Task: estimate the PBEsol result for Si: silicon with 3 Si added, structure 83c5f8.
Answer: net change in energy since the start 1.15 eV

Task: estimate the PBEsol result for Al2O3: α-Al2O3 with 1 C, 1 N and 1 O added, and 2 Al removed, in charge state −1, structure 85f333.
Answer: net change in energy since the start 0.64 eV

Task: estimate the PBEsol result for HfO2: the (−111) surface of monoclinic HfO2 with 3 F, 1 O and 2 H added, structure 5f5240.
Answer: net change in energy since the start -4.15 eV

Task: estimate the r²SCAN result for SiC: 4H-SiC with 1 C and 1 N added, and 2 Si removed, structure bb7d85.
Answer: net change in energy since the start -7.85 eV

Task: estimate the r²SCAN result for GaN: GaN with 1 Mg and 1 Zn added, and 2 Ga and 1 N removed, structure d879f7.
Answer: net change in energy since the start -1.09 eV

Q: What does PBEsol give for C: diamond with 1 C and 3 H added, in charge state +1, structure c35d9f?
A: The net change in energy since the start is -2.34 eV.